DFT results

Q: What does r2SCAN+rVV10 give for monoclinic MoO$_{2}$ (10-1) grown on ScAl$_{3}$N$_{4}$ (010) [wurtzite (11-20)]?
A: The shortest distance across the interface is 1.76 Å and the dipole-induced potential shift at the interface is 2.07 eV.

Q: What does r2SCAN+rVV10 give for P6/mmm TaB2(10-12) on Fddd BaAu2P4(011)?
A: The shortest distance across the interface is 2.31 Å and the dipole-induced potential shift at the interface is -0.50 eV.

Q: What does r2SCAN+rVV10 give for MgB$_{2}$ (0001) grown on InGaN$_{2}$ (100) [wurtzite (11-20)]?
A: The shortest distance across the interface is 1.57 Å and the dipole-induced potential shift at the interface is 1.35 eV.

Task: estimate the r2SCAN+rVV10 result for RuAl (110) grown on LaScO$_{3}$ (001).
Answer: shortest distance across the interface 1.90 Å and dipole-induced potential shift at the interface 1.78 eV

Task: estimate the r2SCAN+rVV10 result for ThRh$_{3}$ (100) grown on Ge (100).
Answer: shortest distance across the interface 2.39 Å and dipole-induced potential shift at the interface 0.34 eV

Q: What does r2SCAN+rVV10 give for P6222 TaGe2(0001) on R-3c Ga2O3(0001)?
A: The shortest distance across the interface is 2.09 Å and the dipole-induced potential shift at the interface is 0.14 eV.

Task: estimate the r2SCAN+rVV10 result for YZn (110) grown on Mg$_{3}$NF$_{3}$ (100).
Answer: shortest distance across the interface 2.36 Å and dipole-induced potential shift at the interface 1.18 eV

Task: estimate the r2SCAN+rVV10 result for ZrN (100) grown on Al$_{4}$SiC$_{4}$ (10-10).
Answer: shortest distance across the interface 1.94 Å and dipole-induced potential shift at the interface -1.55 eV

Q: What does r2SCAN+rVV10 give for TiAl (110) grown on ZnAl$_{2}$O$_{4}$ (100)?
A: The shortest distance across the interface is 1.83 Å and the dipole-induced potential shift at the interface is -1.32 eV.

Q: What does r2SCAN+rVV10 give for R-3m Bi(01-12) on I-42d AgAlTe2(101)?
A: The shortest distance across the interface is 2.82 Å and the dipole-induced potential shift at the interface is -1.08 eV.

Q: What does r2SCAN+rVV10 give for NbGa$_{3}$ (101) grown on Bi$_{2}$Se$_{3}$ (0001)?
A: The shortest distance across the interface is 2.35 Å and the dipole-induced potential shift at the interface is -0.59 eV.

Task: estimate the r2SCAN+rVV10 result for P-3m1 HfTe2(0001) on P63/m Si3N4(0001).
Answer: shortest distance across the interface 2.93 Å and dipole-induced potential shift at the interface -1.27 eV

Task: estimate the r2SCAN+rVV10 result for TiSi$_{2}$ (010) [Fddd] grown on GaSe (0001) [P6$_{3}$/mmc].
Answer: shortest distance across the interface 3.16 Å and dipole-induced potential shift at the interface 0.53 eV

Task: estimate the r2SCAN+rVV10 result for Fddd TiSi2(111) on F-43m InSb(110).
Answer: shortest distance across the interface 2.56 Å and dipole-induced potential shift at the interface 0.34 eV

Q: What does r2SCAN+rVV10 give for MgPd (100) grown on Si$_{2}$CN$_{4}$ (100)?
A: The shortest distance across the interface is 2.12 Å and the dipole-induced potential shift at the interface is -0.74 eV.

Task: estimate the r2SCAN+rVV10 result for Fm-3m TaC(100) on Fm-3m GeTe(100).
Answer: shortest distance across the interface 2.09 Å and dipole-induced potential shift at the interface -0.54 eV